Formula; Space group; System; Theory; Remark; Net moment [μB per atom]
CCrNTi; P4/mmm; -; PBE; not the ground state; 0.6
1T-CrS2; -; -; LDA; -; 0.7
MnO6Se2; P21/c; +1.5% [001] uniaxial strain; WC; -; 0.3
Sr4Mn6O18I; I23; -; PBE+U; -; 0.4
CrCdSTe; P3m1; +0.5% uniaxial strain along [1-100]; PBEsol; -; 0.9
As2Cs2Fe2O7; Imm2; -; r2SCAN; -; 0.0
Ag4CrO4; Cmcm; -; PBE+U; -; 0.2
CoFe3Ni5Pt3; Pmm2; +2% biaxial strain parallel to (001); PBEsol; -; 1.2
Cr3O7P; R3m; -; AM05; -; 0.8
F7K2Mn2Rb; I4/mmm; -; r2SCAN; not the ground state; 0.8
Co3Mn3Pt2; P4mm; +2% biaxial strain parallel to (001); PBEsol; not the ground state; 2.1
ordered Na0.5Li0.5CrF4; Immm; -; r2SCAN+rVV10; -; 0.5
AlMnNaO4; P6222; -; PBE+U; -; 0.4
MnMoOsZr; I-4m2; -; PBE; -; 0.0
B6Nd; Pm-3m; -; r2SCAN; -; 0.5
F3Fe2O; Cmcm; -0.5% biaxial strain parallel to (001); PBE; not the ground state; 1.5